Simulation summary

According to B3LYP-D4/C-PCM, the wet chemical oxidation of the Si-Si bond of SiH<sub>2</sub>(OH)-SiH<sub>3</sub> (Si cluster model) with aqueous H<sub>2</sub>SO<sub>5</sub> (+3 explicit H2O, [preassociated etchant] = 1 M, stepwise oxidation) (remark: this method missed its lab check) has a Gibbs energy rise at 25 °C (between the two points that set ωB97M-V's barrier) of 69.7 kJ/mol.
At the B3LYP-D4/C-PCM level, OH⁻-induced splitting of Si(OSiH<sub>3</sub>)F<sub>2</sub>-OSiH<sub>3</sub> (SiO<sub>2</sub> model cluster) at its Si–O bond under aqueous conditions (associative attack at 1 molar etchant, with 4 more water molecules included explicitly) (remark: this method missed its lab check) shows a Gibbs energy rise at 25 °C (between the two points that set ωB97M-V's barrier) of 55.6 kJ/mol.
According to B3LYP-D4/C-PCM, the aqueous cleavage of the Si-N bond of Si(OH)3-NH2 (a cluster model of silicon nitride) by HF2⁻ (1 further explicit water, etchant at 1 mol/L, associative path) (remark: this method missed its lab check; with so few waters the barrier may be far off; ωB97M-V's Si-N barriers are far below those from measured etch rates) has a Gibbs energy rise at 25 °C (between the two points that set ωB97M-V's barrier) of 60.1 kJ/mol.
At the B3LYP-D4/C-PCM level, the aqueous oxidation of the Si-Si bond of SiH-Si under the dimer of a nine-atom cage cut from Si(100) and capped with H (a cluster model of silicon) by peracetic acid (stepwise oxidation mechanism, 3 additional explicit waters, etchant concentration 1 mol/L) (remark: this method missed its lab check) shows a Gibbs energy rise at 25 °C (between the two points that set ωB97M-V's barrier) of 103.0 kJ/mol.
At the B3LYP-D4/C-PCM level, the aqueous cleavage of the Si-H bond of Si(SiH3)3-H (a cluster model of silicon) by water (2 further explicit waters, in pure water, direct path with no adduct) (remark: this method missed its lab check) shows a Gibbs energy rise at 25 °C (between the two points that set ωB97M-V's barrier) of 166.4 kJ/mol.
According to B3LYP-D4/C-PCM, the aqueous cleavage of the Si-As bond of SiF3-AsH2 (a cluster model of arsenic-doped silicon) by water (associative reaction in pure water with 3 more waters included explicitly) (remark: this method missed its lab check) has a Gibbs energy rise at 25 °C (between the two points that set ωB97M-V's barrier) of 53.3 kJ/mol.
According to B3LYP-D4/C-PCM, the H<sub>3</sub>O⁺-assisted cleavage of the Si–N bond of Si(NHSiH<sub>3</sub>)<sub>2</sub>(OH)-NHSiH<sub>3</sub> (a Si3N4 model cluster) by H<sub>3</sub>PO<sub>4</sub> in water (3 extra explicit H2O, [preassociated etchant] = 1 M, associative mechanism) (remark: this method missed its lab check; ωB97M-V's Si-N barriers are far below those from measured etch rates) has a Gibbs energy rise at 25 °C (between the two points that set ωB97M-V's barrier) of 44.5 kJ/mol.
According to B3LYP-D4/C-PCM, wet-chemical Si-Ge bond oxidation in SiGe (Si(OH)<sub>3</sub>-GeH<sub>3</sub> cluster) by aqueous H<sub>2</sub>O<sub>2</sub> containing NH<sub>3</sub> (+3 explicit H2O, [preassociated etchant] = 1 M, stepwise oxidation) (remark: this method missed its lab check; ωB97M-V's barriers for Ge and SiGe are far above those from measured etch rates) has a Gibbs energy rise at 25 °C (between the two points that set ωB97M-V's barrier) of 46.4 kJ/mol.
At the B3LYP-D4/C-PCM level, the O–O-preserving pathway for Ti–N cleavage by H<sub>2</sub>O<sub>2</sub>(aq) in a TiF<sub>3</sub>-NHTi(OH)<sub>3</sub> cluster representing the oxidized surface of titanium nitride (explicit solvation by 3 further H2O, 1 mol dm⁻³ etchant, mechanism in which the metal first coordinates the new ligand) (remark: this method missed its lab check; the metal has fewer neighbors than in many solids, so may react far more easily than its film; the metal may hold too few waters; ωB97M-V's barriers on metals are below measured ones; forms with a further bridge, which can be much lower, were left out) shows a Gibbs energy rise at 25 °C (between the two points that set ωB97M-V's barrier) of 15.4 kJ/mol.
According to B3LYP-D4/C-PCM, the aqueous cleavage of the Si-Si bond of Si(OH)-Si at a corner of a ten-atom cage cut from silicon and capped with H, as on a (111) face (a cluster model of silicon) by F⁻ with NH4⁺ (3 extra explicit H2O, [preassociated etchant] = 1 M, associative mechanism) (remark: this method missed its lab check) has a Gibbs energy rise at 25 °C (between the two points that set ωB97M-V's barrier) of 78.7 kJ/mol.
According to B3LYP-D4/C-PCM, the cleavage by HF in water of the Si-O bond linking Si(C<sub>2</sub>H<sub>5</sub>)(CH<sub>3</sub>)<sub>2</sub> and OSiH<sub>3</sub> in a cluster model of a silylated oxide or low-k film (microsolvated by 3 additional H2O, c(etchant) = 1 mol/L, direct path without an adduct) (remark: this method missed its lab check) has a Gibbs energy rise at 25 °C (between the two points that set ωB97M-V's barrier) of 119.3 kJ/mol.
According to B3LYP-D4/C-PCM, the aqueous cleavage of the Si-F bond of Si(SiH3)3-F (a cluster model of silicon after a halogen's etch) by water (1 further explicit water, in pure water, direct path with no adduct) (remark: this method missed its lab check) has a Gibbs energy rise at 25 °C (between the two points that set ωB97M-V's barrier) of 107.1 kJ/mol.
According to B3LYP-D4/C-PCM, OH⁻-induced splitting of SiF<sub>3</sub>-NHSi(CH<sub>3</sub>)<sub>3</sub> (SiCN model cluster) at its Si–N bond under aqueous conditions (associative attack at 1 molar etchant, with 3 more water molecules included explicitly) (remark: this method missed its lab check; another path, with a much lower barrier, may be taken instead; ωB97M-V's Si-N barriers are far below those from measured etch rates) has a Gibbs energy rise at 25 °C (between the two points that set ωB97M-V's barrier) of 41.3 kJ/mol.
According to B3LYP-D4/C-PCM, the aqueous oxidation of the Si-H bond of Si-H at a corner of a ten-atom cage cut from silicon and capped with H, as on a (111) face (a cluster model of silicon) by H2O2 with F⁻ (+3 explicit H2O, [preassociated etchant] = 1 M, stepwise oxidation) (remark: this method missed its lab check) has a Gibbs energy rise at 25 °C (between the two points that set ωB97M-V's barrier) of 121.8 kJ/mol.
According to B3LYP-D4/C-PCM, OH⁻ attack on the Ge-O bond of Ge(OH)<sub>3</sub>-OH in water (associative attack at 1 molar etchant, with 3 more water molecules included explicitly) (remark: this method missed its lab check) has a Gibbs energy rise at 25 °C (between the two points that set ωB97M-V's barrier) of 34.2 kJ/mol.